Computed values

* zinc monoxide, As substitutional on O (AsO): DD-RSH-CAM (remark: a further charge may be stable; this method missed its lab check) highest stable charge 3 e, lowest stable charge -1 e
* ZrO2 [Pca21], vanadium (V, which isn't a vacancy) on Zr's site: r2SCAN with HSE06 band edges (remark: a further charge may be stable; this method missed its lab check) highest stable charge 1 e, lowest stable charge -2 e
* IGZO [R3m], Re substitutional on In (ReIn): DD-RSH-CAM (remark: a further charge may be stable) highest stable charge 4 e, lowest stable charge 0.00 e
* In4AsP3 [P-43m], interstitial Mg, an ordered alloy: DD-RSH-CAM (remark: a further charge may be stable; a lower state may be missing; this method missed its lab check) highest stable charge 2 e, lowest stable charge 0.00 e